Computed values

orthorhombic BaSc$_{2}$S$_{2}$Se$_{2}$ (space group Cccm, No. 66) by MACE-MPA-0 (machine-learned potential) → V/N 30.7 Å³ per atom
monoclinic Zn$_{2}$Pd$_{3}$PtSi$_{4}$ (space group C2, No. 5) by r2SCAN meta-GGA → density of states N(E) averaged over approximately E$_{F}$ ± 0.4 eV 0.282 states/eV per atom, maximum zone-centre phonon frequency ω$_{max}$ of the modelled cell 396.8 cm^-1, formation energy referenced to the C2/m phases of ZnPt$_{2}$Si$_{2}$ and ZnPd$_{2}$Si$_{2}$ -4.137 meV atom⁻¹
triclinic ZnCd$_{3}$In$_{2}$P$_{2}$N$_{8}$ (space group P1, No. 1) by r2SCAN meta-GGA → mean nearest-neighbour (NN) distance of cadmium for a coordination number of 4 2.235 Å
trigonal LiAlS$_{2}$ (space group P$\bar{3}$m1, No. 164) by HSE06 hybrid DFT → m$_{e}$* 0.42 m_0
trigonal HfTi$_{2}$S$_{6}$ (space group P$\bar{3}$1m, No. 162) by PET-MAD-S 1.6+D3(BJ) (machine-learned potential) → frequency of the lowest Γ-point optical mode (negative values denote imaginary frequencies) 79.81 cm^-1
monoclinic Sn$_{5}$SiC$_{6}$ (space group Cm, No. 8) by PET-OMat-S (machine-learned potential) → V/N 15.6 Å³ per atom
rhombohedral KTlPb$_{2}$Cl$_{6}$ (space group R3, No. 146) by DFT (PBEsol) → V/N 32.6 Å³ per atom
tetragonal Zr$_{2}$TiNi (space group P4/mmm, No. 123) by r2SCAN meta-GGA → V/N 18.1 Å³ per atom
KIF2 (space group P63/mmc), -1.5% biaxial strain in the (10-10) plane by r2SCAN meta-GGA → V/N 25.4 Å³ per atom
rock salt CaTe (space group Fm$\bar{3}$m, No. 225), at 1.5 GPa by GW (G₀W₀@HSE06) → computed minimum direct band gap 4.337 eV
trigonal CaAg$_{2}$Se$_{2}$ (space group P$\bar{3}$m1, No. 164) by r2SCAN meta-GGA → V/N 23.2 Å³ per atom
Cs2GeCl4Br2 (space group I4/mmm) by DFT-LDA → m$_{e}$* 0.46 m_0
tetragonal AgZn$_{2}$GaS$_{4}$ (space group I$\bar{4}$2m, No. 121) by r2SCAN+D4 → V/N 20.3 Å³ per atom
cubic TlTaF$_{6}$ (space group Fm$\bar{3}$m, No. 225) by SevenNet-l3i5 (machine-learned potential) → enthalpy of formation -3.03 eV per atom
rhombohedral Ge$_{2}$Si$_{3}$ (space group R$\bar{3}$m, No. 166) by DFT-LDA → computed electronic band gap 0.49 eV
trigonal MgAu$_{2}$ZnAl (space group P3m1, No. 156) by PET-MAD-S 1.6 (machine-learned potential) → frequency of the lowest Γ-point optical mode (negative values denote imaginary frequencies) 70.42 cm^-1